Boltzmann equation in PET-MAD, on a structure that the potential relaxed and DFT didn't, with Ac's mass set to 144.2 run on LaAl2AcO6 (lanthanum aluminum actinium oxide) (Fm-3m), temperature: 300, mass of: Ac, mass: 144.2 finished: orientationally averaged κph at room temperature from the BTE with a machine-learned force field and an artificial mass for one element = 10.50 W/m·K, phonon thermal conductivity κph in the best heat-conducting direction at room temperature with the mass of one atomic species altered (Boltzmann transport, machine learning interatomic potential) = 10.50 W/m·K, smallest principal value of the MLIP-based BTE lattice thermal conductivity tensor at room temperature with the mass of one element artificially altered = 10.50 W/m·K, ratio of maximum to minimum directional lattice thermal conductivity at room temperature from the Boltzmann transport equation with a machine learning potential and a modified atomic mass for one element = 1.00, average κL at room temperature without isotope scattering (MLIP, BTE, one element's mass altered) = 10.77 W/m·K, average fractional linewidth Γ/ω at room temperature from the ML-potential phonon BTE with a fictitious mass for one atomic species = 1.88 %
Boltzmann equation in PET-OMat, on a structure that the potential relaxed and DFT didn't, with Ca's mass set to 173 run on CaGd2ThAs4 (calcium gadolinium thorium arsenide) (P2/c), temperature: 300, mass of: Ca, mass: 173.0 finished: orientationally averaged κph at room temperature from the BTE with a machine-learned force field and an artificial mass for one element = 6.19 W/m·K, phonon thermal conductivity κph in the best heat-conducting direction at room temperature with the mass of one atomic species altered (Boltzmann transport, machine learning interatomic potential) = 6.50 W/m·K, smallest principal value of the MLIP-based BTE lattice thermal conductivity tensor at room temperature with the mass of one element artificially altered = 5.90 W/m·K, ratio of maximum to minimum directional lattice thermal conductivity at room temperature from the Boltzmann transport equation with a machine learning potential and a modified atomic mass for one element = 1.10, average κL at room temperature without isotope scattering (MLIP, BTE, one element's mass altered) = 6.28 W/m·K, average fractional linewidth Γ/ω at room temperature from the ML-potential phonon BTE with a fictitious mass for one atomic species = 0.72 %
Boltzmann equation in PET-MAD, on a structure that the potential relaxed and DFT didn't, with Bi's mass set to 88.9 run on BiO13PbSi3Y3 (P63), temperature: 300, mass of: Bi, mass: 88.9 finished: orientationally averaged κph at room temperature from the BTE with a machine-learned force field and an artificial mass for one element = 1.23 W/m·K, phonon thermal conductivity κph in the best heat-conducting direction at room temperature with the mass of one atomic species altered (Boltzmann transport, machine learning interatomic potential) = 1.77 W/m·K, smallest principal value of the MLIP-based BTE lattice thermal conductivity tensor at room temperature with the mass of one element artificially altered = 0.96 W/m·K, ratio of maximum to minimum directional lattice thermal conductivity at room temperature from the Boltzmann transport equation with a machine learning potential and a modified atomic mass for one element = 1.84, average κL at room temperature without isotope scattering (MLIP, BTE, one element's mass altered) = 1.23 W/m·K, average fractional linewidth Γ/ω at room temperature from the ML-potential phonon BTE with a fictitious mass for one atomic species = 4.59 %
Boltzmann equation in PET-MAD, on a structure that the potential relaxed and DFT didn't, with Y's mass set to 138.9 run on LaYZn2P2O2 (R3m), temperature: 300, mass of: Y, mass: 138.9 finished: orientationally averaged κph at room temperature from the BTE with a machine-learned force field and an artificial mass for one element = 5.95 W/m·K, phonon thermal conductivity κph in the best heat-conducting direction at room temperature with the mass of one atomic species altered (Boltzmann transport, machine learning interatomic potential) = 7.27 W/m·K, smallest principal value of the MLIP-based BTE lattice thermal conductivity tensor at room temperature with the mass of one element artificially altered = 3.31 W/m·K, ratio of maximum to minimum directional lattice thermal conductivity at room temperature from the Boltzmann transport equation with a machine learning potential and a modified atomic mass for one element = 2.20, average κL at room temperature without isotope scattering (MLIP, BTE, one element's mass altered) = 6.08 W/m·K, average fractional linewidth Γ/ω at room temperature from the ML-potential phonon BTE with a fictitious mass for one atomic species = 2.19 %
Boltzmann equation in PET-MAD, on a structure that the potential relaxed and DFT didn't, with Ta's mass set to 92.9 run on ordered NaTa0.5Nb0.5O2 (P-6m2), temperature: 300, mass of: Ta, mass: 92.9 finished: orientationally averaged κph at room temperature from the BTE with a machine-learned force field and an artificial mass for one element = 30.45 W/m·K, phonon thermal conductivity κph in the best heat-conducting direction at room temperature with the mass of one atomic species altered (Boltzmann transport, machine learning interatomic potential) = 40.73 W/m·K, smallest principal value of the MLIP-based BTE lattice thermal conductivity tensor at room temperature with the mass of one element artificially altered = 9.90 W/m·K, ratio of maximum to minimum directional lattice thermal conductivity at room temperature from the Boltzmann transport equation with a machine learning potential and a modified atomic mass for one element = 4.11, average κL at room temperature without isotope scattering (MLIP, BTE, one element's mass altered) = 30.47 W/m·K, average fractional linewidth Γ/ω at room temperature from the ML-potential phonon BTE with a fictitious mass for one atomic species = 0.95 %
Boltzmann equation in PET-OMat, on a structure that the potential relaxed and DFT didn't, with Sc's mass set to 96 run on MoNaO4RbSc (R3m), temperature: 300, mass of: Sc, mass: 96.0 finished: orientationally averaged κph at room temperature from the BTE with a machine-learned force field and an artificial mass for one element = 6.67 W/m·K, phonon thermal conductivity κph in the best heat-conducting direction at room temperature with the mass of one atomic species altered (Boltzmann transport, machine learning interatomic potential) = 8.70 W/m·K, smallest principal value of the MLIP-based BTE lattice thermal conductivity tensor at room temperature with the mass of one element artificially altered = 2.62 W/m·K, ratio of maximum to minimum directional lattice thermal conductivity at room temperature from the Boltzmann transport equation with a machine learning potential and a modified atomic mass for one element = 3.32, average κL at room temperature without isotope scattering (MLIP, BTE, one element's mass altered) = 6.81 W/m·K, average fractional linewidth Γ/ω at room temperature from the ML-potential phonon BTE with a fictitious mass for one atomic species = 2.57 %
Boltzmann equation in PET-MAD, on a structure that the potential relaxed and DFT didn't, with Ge's mass set to 31 run on GeP2Pt2S (P21), temperature: 300, mass of: Ge, mass: 31.0 finished: orientationally averaged κph at room temperature from the BTE with a machine-learned force field and an artificial mass for one element = 33.06 W/m·K, phonon thermal conductivity κph in the best heat-conducting direction at room temperature with the mass of one atomic species altered (Boltzmann transport, machine learning interatomic potential) = 33.53 W/m·K, smallest principal value of the MLIP-based BTE lattice thermal conductivity tensor at room temperature with the mass of one element artificially altered = 32.36 W/m·K, ratio of maximum to minimum directional lattice thermal conductivity at room temperature from the Boltzmann transport equation with a machine learning potential and a modified atomic mass for one element = 1.04, average κL at room temperature without isotope scattering (MLIP, BTE, one element's mass altered) = 33.90 W/m·K, average fractional linewidth Γ/ω at room temperature from the ML-potential phonon BTE with a fictitious mass for one atomic species = 0.26 %